Simulation summary

Formula	Space group	System	Method	Computed energy band gap [eV]	measured
Pb₂LaNbO₆	I4/m	-	WC	1.5	-
zincblende mercury telluride	-	+3% uniaxial strain along [111], other dimensions held	MN15	0.9	unstrained HgTe (zincblende, F-43m): band gap = 0.0 eV (298 K, zero-gap, direct)
Rh₂CuAl	P4mm	-	HISS	0.0	-
TaGe	Cmcm	-	r2SCAN	0.0	-